{"compound": "trigonal Hf2 S1 Se1 Te2", "space_group": "P3m1, no. 156", "system": "neutral F in an interstitial position (F(i)), 24-atom supercell, elemental reference states", "method": "LDA", "remark": "doubtful: it includes the strain energy of another functional's geometry", "formation enthalpy [eV]": -3.33}
{"compound": "monoclinic ordered Bi2Se0.5Te2.5", "space_group": "Pm, no. 6", "system": "freestanding sheet, 2 monolayers", "method": "PBE0@PBE", "remark": "doubtful", "VBM depth below vacuum [eV]": 5.70}
{"compound": "Ni(111) surface", "system": "4.1 Å slab", "method": "PBE", "magnetic moment [μB/atom]": 0.70}
{"compound": "tetragonal Co2 Ru1 Ta1", "space_group": "P4/mmm, no. 123", "method": "r2SCAN", "DOS within ~0.4 eV of EF [states/eV per atom]": 1.017}
{"compound": "alpha-GeSe", "system": "freestanding sheet, 1-layer", "method": "PET-MAD-S 1.6 (machine-learned potential)", "remark": "doubtful: it includes the strain energy of another functional's geometry", "formation energy from the elements [eV per atom]": -0.12}
{"compound": "tetragonal Au8 Ge3 Pb1", "space_group": "P-4m2, no. 115", "method": "r2SCAN", "DOS within ~0.4 eV of EF [states/eV per atom]": 0.369}
{"compound": "trigonal ordered AlP0.5Sb0.5(11-20) surface", "space_group": "P3m1, no. 156", "system": "12.3 Å slab", "method": "LAK", "remark": "doubtful: it includes the strain energy of another functional's geometry", "surface energy per unit area [J/m2]": 0.53}
{"compound": "GaBP2", "space_group": "P3m1", "method": "PBEsol", "remark": "doubtful", "mean high-frequency relative permittivity": 10.50, "directionally averaged long-wavelength refractive index": 3.241}
{"compound": "Cd1 Te1(110) surface", "system": "6.9 Å slab", "measured": "ionisation energy = 5.79 eV (single crystal, (110) face, 1x1 surface)", "method": "HSE06@PBE", "VBM depth below vacuum [eV]": 5.65}
{"compound": "orthorhombic N2 Ta1 W1(100) surface", "space_group": "Imm2, no. 44", "system": "4.4 Å slab", "method": "PBEsol", "remark": "doubtful: it includes the strain energy of another functional's geometry", "surface energy per unit area [J/m2]": 2.95}
{"compound": "tetragonal O4 Rh1 Ta1(110) surface", "space_group": "I4_1md, no. 109", "system": "7.1 Å slab", "method": "r2SCAN", "surface energy per unit area [J/m2]": 1.56}
{"compound": "triclinic Al3 Ga3 N5 P1", "space_group": "P1, no. 1", "method": "PBEsol", "effective mass of electrons [mₑ]": 0.21}
{"compound": "trigonal Al1 Ga1 In4 N6", "space_group": "P3m1, no. 156", "system": "neutral N vacancy (VN) (site 6 of 6), 36-atom host supercell", "method": "HSE06", "calculated max. energy gap near EF [eV]": 1.295, "calculated energy of the lowest unoccupied state relative to the highest occupied state [eV]": 0.000}
{"compound": "monoclinic ordered Zr0.5Ti0.5O2(001) surface", "space_group": "P2_1, no. 4", "system": "15.4 Å slab", "method": "PBE", "VBM depth below vacuum [eV]": 4.25}
{"compound": "orthorhombic Hf3 Nb1 O8", "space_group": "Pmm2, no. 25", "system": "neutral O vacancy (VO) (site 4 of 6), 24-atom host supercell", "method": "PBE", "greatest distance moved by any host atom [Å]": 0.291}
{"compound": "arsenopyrite (FeAsS)", "method": "PBEsol", "shortest interatomic distance [Å]": 2.159}
{"compound": "orthorhombic Ba1 O6 Pb1 Sn2", "space_group": "Pmm2, no. 25", "method": "PBEsol", "mean atomic volume [Å³ per atom]": 14.4}
{"compound": "AlIn2GaPAs3", "space_group": "Pm", "method": "HSE06", "remark": "doubtful: it includes the strain energy of another functional's geometry", "In3GaPAs3–Al3GaPAs3 mixing energy (Pm endmembers as reference) [meV atom⁻¹]": 5.694}
{"compound": "TiCuAl4", "space_group": "P4/nmm", "system": "(100) surface, 4.0 Å film", "method": "PBE", "WF [eV]": 3.80}
{"compound": "monoclinic ordered In0.5Sc0.5N", "space_group": "Cm, no. 8", "system": "neutral N self-interstitial (N(i)), 36-atom host supercell", "method": "r2SCAN", "total spin magnetic moment of the cell [μB]": 1, "highest spin moment of any atom [μB]": 0.190}
{"compound": "hexagonal C1 In1 Nb1 Sc1", "space_group": "P6_3mc, no. 186", "system": "neutral Nb vacancy (VNb), 32-atom host supercell", "method": "PBE", "DOS within ~0.4 eV of EF [states/eV per atom]": 0.564}
{"compound": "trigonal Ag1 Al3 Cu1(11-20) surface", "space_group": "P3m1, no. 156", "system": "8.4 Å slab", "method": "LDA", "remark": "doubtful: it includes the strain energy of another functional's geometry", "surface energy per unit area [J/m2]": 1.08}
{"compound": "tetragonal Al1 Ga1 O6 Te1(100) surface", "space_group": "P-42_1m, no. 113", "system": "4.6 Å slab", "method": "PBE", "avg. NN distance rNN [Å]": 1.822, "slab thickness between the outermost nuclei [Å]": 4.409, "shortest interatomic distance [Å]": 1.728}
{"compound": "trigonal ordered GeS0.5Se1.5", "space_group": "P3m1, no. 156", "system": "P-on-Se substitution (PSe) (site 1 of 3), substituted fraction x = 1/12", "method": "PBE+D3", "substitution energy E_sub [eV]": 1.26}